aqueous cleavage of the Si-Si bond of SiH2(OH)-SiH2BH3⁻ (a cluster model of boron-doped silicon) by water, direct mechanism in pure water, no adduct, 3 extra explicit H2O
functional: PBE0-D3(BJ)/SMD//B3LYP-D4
remark: this method missed its lab check; the change with temperature is unreliable
log10 of the Eyring rate per bond in s⁻¹ (80 °C, in pure water): -13.3
log10 of the Eyring rate per bond in s⁻¹ (160 °C, in pure water): -10.2

aqueous-phase Si–N bond breaking by HF in silicon nitride modeled by the Si(OH)3-NH2 cluster, explicit solvation by 3 further H2O, 1 mol dm⁻³ etchant, by an associative mechanism
functional: LC-ωPBE-D3(BJ)/SMD//B3LYP-D4
remark: this method missed its lab check; the change with temperature is unreliable; ωB97M-V's Si-N barriers are far below those from measured etch rates
log10 of the Eyring rate per bond in s⁻¹ (80 °C, 1 mol/L of etchant): 9.5

aqueous oxidation of the Si-Si bond of Si(BH3⁻)(SiH3)(OH)-SiH3 (a cluster model of silicon with boron) by H2O2, oxidation by a one-step mechanism, 1 mol dm⁻³ etchant, 3 explicit water molecules added
functional: LC-ωPBE-D3(BJ)/SMD//B3LYP-D4
remark: this method missed its lab check; the change with temperature is unreliable
log10 of the Eyring rate per bond in s⁻¹ (80 °C, 1 mol/L of etchant): -11.6

Si–Ge bond-breaking reaction of the SiGe model cluster SiH2(GeH3)-GeH3 with HO2⁻ (O–O bond retained) in water, explicit solvation by 3 further H2O, 1 mol dm⁻³ etchant, by an associative mechanism
functional: r2SCAN-D4/SMD//B3LYP-D4
remark: this method missed its lab check; the change with temperature is unreliable; ωB97M-V's barriers for Ge and SiGe are far above those from measured etch rates
log10 of the Eyring rate per bond in s⁻¹ (80 °C, 1 mol/L of etchant): 5.1

the aqueous cleavage of the Si-N bond of Si(NHSiH3)2F-NHSiH3 (a cluster model of silicon nitride) by H2O2 (keeping its O-O bond), 3 further explicit waters, etchant at 1 mol/L, associative path
functional: r2SCAN-D4/SMD//B3LYP-D4
remark: this method missed its lab check; the change with temperature is unreliable; ωB97M-V's Si-N barriers are far below those from measured etch rates
log10 of the Eyring rate per bond in s⁻¹ (80 °C, 1 mol/L of etchant): 3.4

F⁻-assisted hydrolysis of the Si–Ge bond in SiH2(GeH3)-GeH3 (SiGe cluster model) in aqueous solution, 1 M etchant, +3 explicit H2O, direct reaction, no adduct formed
functional: LC-ωPBE-D3(BJ)/SMD//B3LYP-D4
remark: this method missed its lab check; the change with temperature is unreliable; ωB97M-V's barriers for Ge and SiGe are far above those from measured etch rates
log10 of the Eyring rate per bond in s⁻¹ (80 °C, 1 mol/L of etchant): -5.1

F⁻-induced Ge–Sn bond scission in the GeSn model cluster Ge(OH)3-SnH3 in water, explicit solvation by 3 further H2O, 1 mol dm⁻³ etchant, by an associative mechanism
functional: r2SCAN-D4/SMD//B3LYP-D4
remark: this method missed its lab check; the change with temperature is unreliable
log10 of the Eyring rate per bond in s⁻¹ (80 °C, 1 mol/L of etchant): -1.8

the aqueous cleavage of the Si-O bond of Si(OPO(OH)2)(OSiH3)2-OSiH3 (a cluster model of SiO2) by H3PO4, 3 further explicit waters, etchant at 1 mol/L, associative path
functional: LC-ωPBE-D3(BJ)/SMD//B3LYP-D4
remark: this method missed its lab check; the change with temperature is unreliable
log10 of the Eyring rate per bond in s⁻¹ (80 °C, 1 mol/L of etchant): 6.0
log10 of the Eyring rate per bond in s⁻¹ (160 °C, 1 mol/L of etchant): 5.1

aqueous cleavage of the Si-O bond of Si(OH)-O at a corner of the prism Si6O9, on the edge between its two triangles, whose other corners bear H (a cluster model of SiO2) by water, 3 additional explicit water molecules, pure water, associative mechanism
functional: LC-ωPBE-D3(BJ)/SMD//B3LYP-D4
remark: this method missed its lab check; the change with temperature is unreliable
log10 of the Eyring rate per bond in s⁻¹ (80 °C, in pure water): -2.7
log10 of the Eyring rate per bond in s⁻¹ (160 °C, in pure water): -1.5

H3PO4 attack on cluster-modeled low-k organosilicate (Si(OSiH3)3-CH3) in water with Si-C bond rupture, 1 M etchant, +3 explicit H2O, direct reaction, no adduct formed
functional: r2SCAN-D4/SMD//B3LYP-D4
remark: this method missed its lab check; the change with temperature is unreliable
log10 of the Eyring rate per bond in s⁻¹ (80 °C, 1 mol/L of etchant): -15.0
log10 of the Eyring rate per bond in s⁻¹ (160 °C, 1 mol/L of etchant): -11.9

the aqueous cleavage of the Si-C bond of SiF3-CH3 (a cluster model of a low-k organosilicate) by HF with H3O⁺, 3 further explicit waters, etchant at 1 mol/L, its parts already together, associative path
functional: DLPNO-CCSD(T)/CBS//B3LYP-D4 plus ωB97M-V/SMD solvation
remark: this method missed its lab check; the change with temperature is unreliable
log10 of the Eyring rate per bond in s⁻¹ (80 °C, 1 mol/L of preassociated etchant): -12.0

the aqueous cleavage of the Si-H bond of SiHF2-H by F⁻, 3 further explicit waters, etchant at 1 mol/L, associative path
functional: ωB97M-V/C-PCM//B3LYP-D4
remark: this method missed its lab check; the change with temperature is unreliable
log10 of the Eyring rate per bond in s⁻¹ (80 °C, 1 mol/L of etchant): -1.9

the aqueous cleavage of the Si-N bond of SiH(OH)2-NHSiH3 (a cluster model of silicon nitride) by acid hydrolysis with H3O⁺, 3 further explicit waters, etchant at 1 mol/L, associative path
functional: LC-ωPBE-D3(BJ)/SMD//B3LYP-D4
remark: this method missed its lab check; the change with temperature is unreliable; the vibrations don't confirm a saddle; ωB97M-V's Si-N barriers are far below those from measured etch rates
log10 of the Eyring rate per bond in s⁻¹ (80 °C, 1 mol/L of etchant): 4.9
log10 of the Eyring rate per bond in s⁻¹ (160 °C, 1 mol/L of etchant): 4.6

H3PO4-assisted hydrolysis of the Si–H bond of the silicon cluster model SiH(SiH3)2-H in aqueous solution, 1 M etchant, +3 explicit H2O, direct reaction, no adduct formed
functional: PBE0-D3(BJ)/SMD//B3LYP-D4
remark: this method missed its lab check; the change with temperature is unreliable
log10 of the Eyring rate per bond in s⁻¹ (80 °C, 1 mol/L of etchant): -6.8
log10 of the Eyring rate per bond in s⁻¹ (160 °C, 1 mol/L of etchant): -4.9

the aqueous cleavage of the Si-O bond of Si(OSiH3)3-OSiH3 (a cluster model of SiO2) by F⁻, 3 further explicit waters, etchant at 1 mol/L, associative path
functional: PBE0-D3(BJ)/SMD//B3LYP-D4
remark: this method missed its lab check; the change with temperature is unreliable
log10 of the Eyring rate per bond in s⁻¹ (80 °C, 1 mol/L of etchant): -1.7

Si-Si bond cleavage in Si(OH)3-SiH3 (a cluster model of silicon) by F⁻ in aqueous solution, no further explicit waters, etchant at 1 mol/L, associative path
functional: PBE0-D3(BJ)/SMD//B3LYP-D4
remark: this method missed its lab check; the change with temperature is unreliable; with so few waters the separated reactants lie too high, so the etchant seems too reactive
log10 of the Eyring rate per bond in s⁻¹ (80 °C, 1 mol/L of etchant): 8.7

aqueous cleavage of the Si-O bond of SiF3-OAs(OH)2 (a cluster model of arsenic-doped oxide) by acid hydrolysis with H3O⁺, explicit solvation by 3 further H2O, 1 mol dm⁻³ etchant, by an associative mechanism
functional: PBE0-D3(BJ)/SMD//B3LYP-D4
remark: this method missed its lab check; the change with temperature is unreliable; probably too high, as the hydronium must stay beside the bond
log10 of the Eyring rate per bond in s⁻¹ (80 °C, 1 mol/L of etchant): 3.3
log10 of the Eyring rate per bond in s⁻¹ (160 °C, 1 mol/L of etchant): 2.8

F⁻-induced Si–Ge bond scission in the SiGe model cluster SiH2(OH)-GeH3 in water, explicit solvation by 3 further H2O, 1 mol dm⁻³ etchant, by an associative mechanism
functional: DLPNO-CCSD(T)/CBS//B3LYP-D4 plus ωB97M-V/SMD solvation
remark: this method missed its lab check; the change with temperature is unreliable; rough, as its top isn't a saddle; ωB97M-V's barriers for Ge and SiGe are far above those from measured etch rates
log10 of the Eyring rate per bond in s⁻¹ (80 °C, 1 mol/L of etchant): 3.7

aqueous cleavage of the Hf-N bond of Hf(NH2)3-NHHf(NH2)3 (a cluster model of a nitrogen-rich nitride of Hf) by acid hydrolysis with H3O⁺, with 3 extra water molecules treated explicitly, 1 mol L⁻¹ etchant, via hydrolysis
functional: LC-ωPBE-D3(BJ)/SMD//B3LYP-D4
remark: this method missed its lab check; the change with temperature is unreliable; the metal has fewer neighbors than in many solids, so may react far more easily than its film; the metal may hold too few waters; ωB97M-V's barriers on metals are below measured ones; forms with a further bridge, which can be much lower, were left out
log10 of the Eyring rate per bond in s⁻¹ (80 °C, 1 mol/L of etchant): 7.7
log10 of the Eyring rate per bond in s⁻¹ (160 °C, 1 mol/L of etchant): 9.0

cleavage of the Si–O bond by aqueous H2F3⁻ in the Si(OH)3-OSiH3 cluster model of SiO2, explicit solvation by 3 further H2O, 1 mol dm⁻³ etchant, by an associative mechanism
functional: LC-ωPBE-D3(BJ)/SMD//B3LYP-D4
remark: this method missed its lab check; the change with temperature is unreliable
log10 of the Eyring rate per bond in s⁻¹ (80 °C, 1 mol/L of etchant): 3.0

aqueous oxidation of the Si-Si bond of Si(OSiH3)(SiH3)(OH)-SiH3 (a cluster model of silicon with oxygen) by peracetic acid, 3 more waters included explicitly, 1 mol dm⁻³ etchant, oxidation proceeds stepwise
functional: LC-ωPBE-D3(BJ)/SMD//B3LYP-D4
remark: this method missed its lab check; the change with temperature is unreliable
log10 of the Eyring rate per bond in s⁻¹ (80 °C, 1 mol/L of etchant): -3.0

Si–O bond-breaking reaction of HF with the gallium silicate cluster Si(OH)3-OGa(OH)2(H2O) in water, explicit solvation by 3 further H2O, 1 mol dm⁻³ etchant, by an associative mechanism
functional: ωB97M-V/C-PCM//B3LYP-D4
remark: this method missed its lab check; the change with temperature is unreliable; the metal has fewer neighbors than in many solids, so may react far more easily than its film; the metal may hold too few waters; forms with a further bridge, which can be much lower, were left out
log10 of the Eyring rate per bond in s⁻¹ (80 °C, 1 mol/L of etchant): 4.4

Si–Si bond breaking by HF attack on Si(OH)3-SiH2OH in water (cluster model for Si), explicit solvation by 3 further H2O, 1 mol dm⁻³ etchant, by an associative mechanism
functional: DLPNO-CCSD(T)/CBS//B3LYP-D4 plus ωB97M-V/SMD solvation
remark: this method missed its lab check; the change with temperature is unreliable
log10 of the Eyring rate per bond in s⁻¹ (80 °C, 1 mol/L of etchant): -2.4

oxidation by H2O2(aq) combined with F⁻ of the germanium-silicon bond in the GeH2(SiH3)-SiH3 cluster used to model SiGe, 3 extra explicit H2O, preassociated etchant at 1 mol/L, multistep oxidation
functional: PBE0-D3(BJ)/SMD//B3LYP-D4
remark: this method missed its lab check; the change with temperature is unreliable; ωB97M-V's barriers for Ge and SiGe are far above those from measured etch rates
log10 of the Eyring rate per bond in s⁻¹ (80 °C, 1 mol/L of preassociated etchant): -2.6

Si–O bond cleavage by aqueous H2F3⁻ in the low-k organosilicate cluster model Si(CH3)(OH)2-OSiH3, explicit solvation by 3 further H2O, 1 mol dm⁻³ etchant, by an associative mechanism
functional: ωB97M-V/C-PCM//B3LYP-D4
remark: this method missed its lab check; the change with temperature is unreliable
log10 of the Eyring rate per bond in s⁻¹ (80 °C, 1 mol/L of etchant): 3.0

aqueous Si-O scission with NH3 as the etching species (Si(OSiH3)2F-OSiH3 cluster for SiO2), explicit solvation by 3 further H2O, 1 mol dm⁻³ etchant, by an associative mechanism
functional: r2SCAN-D4/SMD//B3LYP-D4
remark: this method missed its lab check; the change with temperature is unreliable
log10 of the Eyring rate per bond in s⁻¹ (80 °C, 1 mol/L of etchant): 1.0

aqueous reaction of NH3 with the Si model cluster SiH3-SiH3 that cleaves its Si–Si bond, 1 M etchant, +3 explicit H2O, direct reaction, no adduct formed
functional: ωB97M-V/C-PCM//B3LYP-D4
remark: this method missed its lab check; the change with temperature is unreliable
log10 of the Eyring rate per bond in s⁻¹ (80 °C, 1 mol/L of etchant): -9.9

the aqueous oxidation of the Si-Si bond of Si(SiH3)2(OH)-SiH3 (a cluster model of silicon) by HO2⁻, 6 further explicit waters, etchant at 1 mol/L, multistep oxidation
functional: ωB97M-V/C-PCM//B3LYP-D4
remark: this method missed its lab check; the change with temperature is unreliable
log10 of the Eyring rate per bond in s⁻¹ (80 °C, 1 mol/L of etchant): 7.8

the aqueous cleavage of the Si-Ge bond of Si(SiH3)2(OH)-GeH3 (a cluster model of SiGe) by HF, 3 further explicit waters, etchant at 1 mol/L, associative path
functional: PBE0-D3(BJ)/SMD//B3LYP-D4
remark: this method missed its lab check; the change with temperature is unreliable; ωB97M-V's barriers for Ge and SiGe are far above those from measured etch rates
log10 of the Eyring rate per bond in s⁻¹ (80 °C, 1 mol/L of etchant): -0.2

the aqueous cleavage of the Si-C bond of Si(CH2SiH3)(OH)2-CH2SiH3 (a cluster model of SiC or SiCO) by water (helped by H2PO4⁻), 3 further explicit waters, etchant at 1 mol/L, dissociative path
functional: PBE0-D3(BJ)/SMD//B3LYP-D4
remark: this method missed its lab check; the change with temperature is unreliable
log10 of the Eyring rate per bond in s⁻¹ (80 °C, 1 mol/L of etchant): -9.7
log10 of the Eyring rate per bond in s⁻¹ (160 °C, 1 mol/L of etchant): -7.4

aqueous Sn-O scission with NH3 as the etching species (Sn(OH)3-OSn(OH)3 cluster for SnO2), with 3 extra explicit water molecules and 1 M etchant, route where the new group first attaches to the metal
functional: PBE0-D3(BJ)/SMD//B3LYP-D4
remark: this method missed its lab check; the change with temperature is unreliable; the metal has fewer neighbors than in many solids, so may react far more easily than its film; the metal may hold too few waters; ωB97M-V's barriers on metals are below measured ones; forms with a further bridge, which can be much lower, were left out
log10 of the Eyring rate per bond in s⁻¹ (80 °C, 1 mol/L of etchant): 4.9

the aqueous cleavage of the Si-O bond of Si(OH)3-OB(OH)3⁻ (a cluster model of borosilicate glass) by water, 3 further explicit waters, in pure water, associative path
functional: r2SCAN-D4/SMD//B3LYP-D4
remark: this method missed its lab check; the change with temperature is unreliable
log10 of the Eyring rate per bond in s⁻¹ (80 °C, in pure water): -1.2
log10 of the Eyring rate per bond in s⁻¹ (160 °C, in pure water): -0.3